Calculated properties

DFT (r2SCAN) gives an O atom (bonded to 1 In, 1 Ga and 2 Zn at 1.87 to 2.24 Å) in amorphous oxide with a metal composition of In:Ga:Zn = 5:1:3 (defect-free quenched configuration #6) (remark: such values missed their lab check; a learned potential made the glass) an oxygen-17 quadrupolar coupling C_Q of -1.95 MHz and an asymmetry ηQ of the quadrupole coupling tensor of 0.46.
HSE06 on r2SCAN geometries gives an O atom (bonded to 2 In and 2 Zn at 2.02 to 2.13 Å) in amorphous In-Ga-Zn oxide (In:Ga:Zn = 5:1:6) (defect-free, quenched sample 7) (remark: such values missed their lab check; a learned potential made the glass) an oxygen-17 quadrupolar coupling C_Q of 3.22 MHz.
DFT (r2SCAN) predicts that an O atom (bonded to 2 Ga and 1 Zn; 3.68 Å from the defect) at interstitial H (charge -1; as a hydroxyl; nearest metals Ga at 2.3 Å, Ga at 2.4 Å, Ga at 2.6 Å, Zn at 2.7 Å and Ga at 3.1 Å) in amorphous Ga-Zn oxide (Ga:Zn = 5:1) (remark: such values missed their lab check; a learned potential made the glass; metals trap two of the electrons) has an oxygen-17 quadrupolar coupling C_Q of -2.91 MHz and an asymmetry ηQ of the quadrupole coupling tensor of 0.76.
HSE06 on r2SCAN geometries predicts that an O atom (bonded to 3 In and 1 Ga at 1.82 to 2.40 Å) in a-InGaO (In:Ga = 2:1) (defect-free quenched configuration #3) (remark: such values missed their lab check; a learned potential made the glass) has an oxygen-17 quadrupolar coupling C_Q of -1.47 MHz.
HSE06 on r2SCAN geometries predicts that an O atom (bonded to 3 In and 1 Ga; 3.00 Å from the defect) at an O vacancy holding one H (charge +1; as H on metal; the missing O was bonded to 1 In, 2 Ga and 1 Zn; nearest metals Ga at 1.9 Å, In at 2.4 Å, Zn at 2.5 Å, Ga at 2.6 Å and Ga at 3.5 Å) in amorphous oxide with a metal composition of In:Ga:Zn = 3:2:1 (remark: such values missed their lab check; a learned potential made the glass) has an oxygen-17 quadrupolar coupling C_Q of 2.75 MHz.
LAK on r2SCAN geometries predicts that an O atom (bonded to 3 In and 1 Zn; 2.96 Å from the defect) at an O vacancy with one H 2.6 Å away (charge -1; as H on metal; the missing O was bonded to 3 In and 1 Zn; the metals nearest to the vacant site are Ga at 1.7 Å, In at 1.7 Å, In at 2.5 Å, In at 2.9 Å and Zn at 3.2 Å) in amorphous In-Ga-Zn oxide (In:Ga:Zn = 4:1:1) (remark: such values missed their lab check; a learned potential made the glass; metals trap two of the electrons, and in HSE06 such forms are almost never as stable as charge +1) has an oxygen-17 quadrupolar coupling C_Q of 1.87 MHz.
DFT (r2SCAN) predicts that an O atom (bonded to 3 In and 1 Ga; 2.82 Å from the defect) at interstitial H (charge -1; as a hydroxyl; nearest metals In at 2.6 Å, In at 2.6 Å, Zn at 2.8 Å, In at 2.9 Å and Zn at 3.1 Å) in amorphous oxide with a metal composition of In:Ga:Zn = 2:1:2 (remark: such values missed their lab check; a learned potential made the glass; it may ionize in a larger cell; metals trap two of the electrons, and in HSE06 such forms are almost never as stable as charge +1) has an oxygen-17 quadrupolar coupling C_Q of -2.71 MHz and an asymmetry ηQ of the quadrupole coupling tensor of 0.76.
HSE06 on r2SCAN geometries gives an O atom (bonded to 3 In and 1 Zn at 1.95 to 2.25 Å) in a-InZnO (In:Zn = 2:1) (defect-free quenched configuration #7) (remark: such values missed their lab check; a learned potential made the glass) an oxygen-17 quadrupolar coupling C_Q of -2.13 MHz.